First-principles data

HSE06 on r2SCAN geometries run on a-InGaZnO4, In atom (bonded to 5 O; 3.92 Å from the defect) at an O vacancy holding two H (charge 0; as two H on metals; the missing O was bonded to 2 In and 1 Ga; nearest metals In at 2.0 Å, Ga at 2.0 Å, In at 2.9 Å, Ga at 3.6 Å and Ga at 3.9 Å) (remark: such values missed their lab check, which had only other elements; a learned potential made the glass; includes a lasting rearrangement of the glass) finished: quadrupole coupling C_Q of ¹¹⁵In = -155 MHz